Simulation summary

| formula | system | theory | remark | result |
|---|---|---|---|---|
| α-cristobalite SiO₂ (101) with silanol number αOH = 4.9 nm⁻² (single silanols) | O atom (in C5H14InO; bonded to H, C and In; accepting an H bond from O, donating an H bond to O) of reacted InMe2(OiPr) (turned into C5H14InO (with H from the slab, on O)), θ = 0.61 nm⁻² | HSE06 ΔSCF on r2SCAN+rVV10 geometries | its lab check passed, but had no case like this; other products may be lower | O 1s binding energy (referenced to the vacuum level of the adsorbate-free surface, calibrated to one measured line) 538.92 eV; O 1s core-level shift with respect to the substrate line 0.97 eV |
| non-crystalline Al₂O₃ carrying 7.2 OH per nm² of surface | O atom (bonded to 2 H, and to Al of the surface; donating an H bond to O) of intact adsorbed H2O, θ = 0.90 nm⁻² | r2SCAN ΔSCF on r2SCAN+rVV10 geometries | one small patch, and a learned potential made the glass; the surface is metastable, as it has a lower form | O 1s binding energy (referenced to the vacuum level of the adsorbate-free surface, calibrated to one measured line) 538.23 eV; O 1s core-level shift with respect to the substrate line 2.20 eV; initial-state part of BE(O 1s) − BE(substrate O 1s) 1.13 eV; ΔBE_final(O 1s) vs. substrate peak 1.07 eV |
| hydroxylated monoclinic HfO2(-111), with 2.3 terminal OH and 2.3 bridging OH per nm² | O atom (bonded to C, and to Hf of the surface) of intact adsorbed HCOOH, coverage 0.76 per nm² | PBEsol ΔSCF on r2SCAN+rVV10 geometries | its lab check passed, but had no case like this; at best metastable, as a reacted form is lower | O 1s binding energy (referenced to the vacuum level of the adsorbate-free surface, calibrated to one measured line) 537.81 eV; O 1s core-level shift with respect to the substrate line 2.46 eV |
| clean amorphous InGaZnO₄ | O atom (bonded to C, and to Ga of the surface) of intact adsorbed CO2, θ = 0.86 nm⁻² | PBEsol ΔSCF on r2SCAN+rVV10 geometries | its lab check passed, but had no case like this; one small patch, and a learned potential made the glass; a bond of the surface opens | O 1s binding energy (referenced to the vacuum level of the adsorbate-free surface, calibrated to one measured line) 537.97 eV; O 1s core-level shift with respect to the substrate line 1.88 eV |
| pristine Ru(0001) | O atom (bonded to O, and to Ru of the surface) of intact adsorbed O2, θ = 0.99 nm⁻² | PBEsol ΔSCF on r2SCAN+rVV10 geometries | at best metastable, as a reacted form is lower | O 1s core-level binding energy relative to EF (calibrated against one experimental peak) 530.50 eV |